FrLi3S2 in P-3m1 (+2% biaxial strain in the (10-10) plane) was studied in GGA-PBEsol, where its theoretical minimum direct band gap equals 2.658 eV.
orthorhombic MnNbTa in Imma was studied in HISS (remark: doubtful: the cell isn't fully relaxed), where its theoretical band-gap energy equals 0.00 eV.
Within GGA-PBEsol, Zr3Nb3SiAs2 in P-62m (remark: without LO-TO splitting) is found to have a maximum zone-center phonon frequency (no LO-TO splitting) of 433 cm^-1.
tetragonal SrTe2 in I4/mcm was studied in GGA-PBEsol, where its G_Hill equals 20.68 GPa, its Young's modulus (Voigt–Reuss–Hill average) equals 52.26 GPa, its elastic modulus C11 equals 60.65 GPa, its elastic modulus C12 equals 39.86 GPa, its elastic modulus C13 equals 20.90 GPa and its elastic modulus C33 equals 52.80 GPa.
hexagonal Ru2Si in P-62m (using the Co2Si cell parameters) was studied in GGA-PBEsol, where its near-Fermi-level density of states (DOS, window half-width ≈ 0.2 eV) equals 0.570 states/eV per atom.
rhombohedral AlCOY in R-3m was studied in r²SCAN, where its V/N equals 13.4 Å³ per atom.
Within r²SCAN, tetragonal BaLa2Mg3 in P4/mmm ([110] axis strained uniaxially by -4.5%) is found to have a lowest q = 0 optical phonon frequency ν_opt (minus sign if imaginary) of 55.94 cm^-1.
Within HISS, rhombohedral CrMo3Ru2 in R-3m (biaxially strained by -1.2% in the (11-20) plane) is found to have a near-Fermi-level density of states (DOS, window half-width ≈ 0.2 eV) of 0.482 states/eV per atom, a strain energy of 6.537 meV/atom and an average of the two in-plane principal stresses (tension taken as positive) of -6.174 GPa.